Calculated properties

formula & space group & system & method & remark & result & expt. \\
\hline
hexagonal LaRh & P63/mmc, hexagonal & - & DFT-PBEsol & - & energy of formation -0.69 eV per atom & LaRh (Cmcm): formation enthalpy = -113 kJ/mol (298 K, high temperature calorimetry) \\
hexagonal HgAs2O3 & P6/mmm, hexagonal & - & DFT-HSE06 & - & theoretical band gap 1.58 eV & - \\
orthorhombic Tb3Cu4Si4(121) surface & Immm, orthorhombic & - & DFT-r2SCAN & on (121), nearest to Si and Tb & barrier to splitting gaseous H2 in r2SCAN 0.19 eV; barrier to splitting adsorbed H2 in r2SCAN 0.40 eV; transition-state energy for splitting H2 in r2SCAN 0.19 eV & - \\
Cu on framework B in siliceous CHA zeolite with 3 Ge & - & - & PBE-D4 & - & binding of N2 74.6 kJ/mol; binding of CO2 42.2 kJ/mol; density 1.94 g/cm³; largest sphere that passes 3.1 Å & - \\
cubic Mg3NF3 & Pm-3m, cubic & - & DFT-r2SCAN & - & density 3.19 g/cm³; energy above competing phases -15 meV/atom & density = 3.18 g/cm³ (cubic, X-ray density, powder X-ray diffraction) \\
monoclinic NbS2Cl2(001) surface & C2/m, monoclinic & - & HSE06, with the vacuum from r2SCAN+rVV10 & - & ionisation energy by HSE06 6.11 eV; electron affinity by HSE06 at the most stable face 3.71 eV & - \\
tetragonal CaNi4Cu2 & P42/mnm, tetragonal & - & DFT-r2SCAN & - & net moment 0.22 μB per atom & - \\
orthorhombic NpGeS & Pmmn, orthorhombic & - & DFT-r2SCAN & - & energy of formation -1.35 eV per atom & - \\
cation-initiated InP-on-Ga3InAs4 heterostructure containing Se–Zn atom pairs, with the substrate under +0.5% strain & - & - & DFT-PBEsol & - & size of the barrier's strain 1.40 % & - \\
Mo3Se4 & R-3 & - & r2SCAN+rVV10 & - & net moment 0.00 μB per atom & - \\
trigonal CaPb2F6 & P-3, trigonal & ion: Ca, by: vacancy, directions: 1 & r2SCAN+rVV10 (on a learned potential's structures, which DFT didn't relax again where its forces were small, with any size correction from that potential's own relaxations) & - & migration barrier for Ca by vacancies 0.01 eV & - \\
hexagonal ThRu3Si2(21-31) surface & P6/mmm, hexagonal & - & r2SCAN+rVV10 & - & surface energy 2.26 J/m² & - \\